Simulation summary

crystal  symmetry  case  theory  remark  result  experiment
Pb (elemental lead)  -  (001)-cut slab, approx. thickness 7 Å, Ge instead of the outermost Pb  r2SCAN meta-GGA  -  work function 4.35 eV  -
Ni3Cu3Sn2  P-6m2  Ag substituting for Cu, 11.1% Ag  DFT (PBEsol)  -  lattice constant a 5.362 Å; lattice constant c 4.253 Å; mean distance from the doped site to its 12 nearest neighbours 2.701 Å; change in volume per atom 1.865 %  -
IrPd2NiGe2  P4/nmm  -  PET-OMat-S (machine-learned potential)  -  elastic constant C44 18.39 GPa  -
zinc-blende aluminum monophosphide  F-43m  neutral antisite Al on the P sublattice (Al_P), 32-atom host supercell, P-rich regime  PET-OMat-S (machine-learned potential)  -  defect formation energy 5.37 eV  -
Ni2In3  P-3m1  (0001) surface, 10.5 Å film  DFT-LDA  -  surface energy 1.30 J/m2  -
Nb4Se7Te  P3m1  neutral Se vacancy (site 5 of 7), 36-atom cell  DFT (PBE)  doubtful  density of states within about 0.4 eV of the Fermi level 0.698 states/eV per atom  -
MgZn2SeTe2  Imm2  (100) surface, 4.3 Å film  PBE0@PBE  -  ionization energy 6.52 eV  -
CuPt-ordered Ga2AsSb  R3m  (11-20) surface, 4.2 Å film  DFT (PBE)  -  surface energy 0.36 J/m2  -
ZnPS3  C2/m  ultrathin sheet, thickness 1 layer  PBE+D3(BJ)  -  cleavage energy 0.32 J/m2  -
In3GaN4  Pm  Cd substituting for Ga, 1 in 4  DFT-LDA  -  substitution energy 3.07 eV  -
MgHg2Zn3O6(100) surface  C2  10.1 Å thick layer  DFT (PBEsol)  -  ionization energy 5.89 eV  -
YNiRh4  Cmmm  -  DFT (PBE)  -  density of states within about 0.4 eV of the Fermi level 1.338 states/eV per atom  -
ordered GaTe0.5Se0.5  -  neutral antisite Te on the Ga sublattice (Te_Ga) (next to 1 Ga and 3 Te) in a sheet, 36-atom supercell, elemental reference states  PET-OMat-S (machine-learned potential)  -  defect formation energy 2.12 eV  -
Hf2VC3  P2/m  -  DFT (PBE)  -  energy of formation -0.72 eV/atom  -
ordered Ta0.5Nb0.5C  P3m1  Sn replacing Ta (Sn_Ta), site fraction 1/9  DFT (PBE)  -  density of states within about 0.4 eV of the Fermi level 0.608 states/eV per atom  -
BiSbSe2Te  R3m  ultrathin sheet, thickness 1 layer  PBEsol+D3(BJ)  -  ionization energy 5.49 eV  -
ilmenite-type lithium metaarsenate  -  -  r2SCAN meta-GGA  -  energy of formation -1.78 eV/atom  -
RuO2  P42/mnm  neutral Ru vacancy, 24-atom cell, O-rich  SevenNet-l3i5 (machine-learned potential)  -  defect formation energy 0.19 eV  -
CaF2 (calcium difluoride)  Pnma  (010) surface plane, 8.9 Å thick layer  DFT (PBEsol)  -  theoretical band gap 6.60 eV  bulk CaF2 (Fm-3m): band gap 12.0 eV (298 K)
ordered Ga0.5Al0.5Sb  Cm  Cd replacing Al (Cd_Al), -1.5% (11-20) epitaxial strain, dopant fraction 1/8  PET-OMat-S (machine-learned potential)  -  substitution energy 0.50 eV  -
Mo2S3Se  P21/m  sheet, 1 layer  rev-vdW-DF2  -  mean electron mass 0.53 m_e  -
ordered Ga0.5Al1.5O3  R3  F replacing O (F_O) (site 1 of 2), site fraction 1/24  DFT (PBEsol)  -  lattice constant a 4.874 Å; lattice constant c 13.20 Å; mean distance from the doped site to its 4 nearest neighbours 2.123 Å; change in volume per atom 2.142 %  -
LaB6 (lanthanum hexaboride)  Pm-3m  -  DFT-LDA  doubtful: it includes the strain energy of another functional's geometry  energy of formation -0.56 eV/atom  formation enthalpy -400 kJ/mol (cubic hexaboride)
ordered Si0.75Ge0.25O2  P1  -  MACE-MPA-0 (machine-learned potential)  -  energy of formation -2.64 eV/atom  -
MgPbO2  P4/nmm  neutral antisite Pb on the Mg sublattice (Pb_Mg), 32-atom supercell, elemental reference states  revPBE  doubtful: it includes the strain energy of another functional's geometry  defect formation energy 4.74 eV  -
ordered W0.5Mo0.5O3  Cmm2  -  DFT (PBEsol)  doubtful  hole mass (harmonic mean over directions) 1.702 m_e  -
Y2BiO2(100) surface  I4/mmm  3.9 Å thick layer  SevenNet-0 (machine-learned potential)  -  surface energy 0.70 J/m2  -
VS (vanadium(II) sulfide)  Pnma  -  DFT (PBEsol)  -  density of states within about 0.2 eV of the Fermi level 0.895 states/eV per atom  -
hexagonal germanium(IV) oxide  -  N replacing O (N_O), site fraction 1/18  PBE+D3  doubtful: it includes the strain energy of another functional's geometry  substitution energy 3.99 eV  -
B20 ruthenium monosilicide  -  neutral antisite Si on the Ru sublattice (Si_Ru), 32 atoms per supercell  HSE06 hybrid DFT  doubtful  net spin moment of the cell 1.998 μB  -
Ti2C  R-3m  -  DFT (PBE)  -  volume 13.2 Å³/atom  -
Cd3In(010) surface  Immm  5.5 Å thick layer  DFT (PBEsol)  -  work function 4.11 eV  -